DFT results

compound	symmetry	functional	film's extinction coefficient k at 365 nm	film's refractive index n at 365 nm
NdCuO3	R-3c	r2SCAN+U with the gap of HSE06, with independent particles	2.28	1.94
CoVO4	I4_1md, tetragonal	r2SCAN+U with the gap of HSE06, with independent particles	1.63	3.65
PaOs3B	P6_3/mmc, hexagonal	r2SCAN+rVV10, with independent particles	3.07	4.14
Sc3Os4In	Im-3m, cubic	r2SCAN, with independent particles	2.66	3.50
Li2In2AlGe2As	Cmc21	r2SCAN with the gap of HSE06, with independent particles	3.00	3.75
Mo4Al3Ge5	P1, triclinic	r2SCAN, with independent particles	2.36	3.98
Re2C	R3m, rhombohedral	r2SCAN, with independent particles	2.53	3.30
Ni5SbAs	P4/mmm	r2SCAN, with independent particles	2.22	2.20
VRe2B	Cmcm, orthorhombic	r2SCAN, with independent particles	3.32	3.61
W4Re3CN2	P3m1	r2SCAN, with independent particles	2.54	4.20
W5Mo4Re3C12	P4/mmm, tetragonal	r2SCAN, with independent particles	2.68	3.40
LiMo3O6	P6_322, hexagonal	r2SCAN, with independent particles	0.80	3.30
Sc2Ti5O13	P-1, triclinic	r2SCAN with the gap of HSE06, with independent particles	0.00	2.57
Pa4Ru7As6	Im-3m, cubic	r2SCAN, with independent particles	3.07	3.15
Cd3SiAs6	Pnn2, orthorhombic	r2SCAN+rVV10 with the gap of HSE06, with independent particles	1.69	3.33
Sc3SiN2	P63/mmc	r2SCAN, with independent particles	1.74	2.09